formula & space group & system & method & remark & total reaction energy per atom removed [eV] \\
\hline
α-AlF3(01-12) at its sixfold site & - & reaction Al* + 3 F* + 3 Hacnac(g) → Al vacancy + Al(acnac)3(g) + 3 HF(g) (acnac = 4-iminopent-2-en-2-olate) at a top Al atom (originally bonded to 6 F), 1.92 nm² cell & r2SCAN+rVV10 & this method missed its lab check on which materials etch & 5.33 \\
periodic bulk crystal of ZrO₂ & P21/c & etch reaction ZrO2(s) + 4 Htfac(g) → Zr(tfac)4(g) + 2 H2O(g) (tfac = trifluoroacetylacetonate) & ωB97M-V//r2SCAN+rVV10 & only r2SCAN+rVV10 has a lab check's verdict & -0.58 \\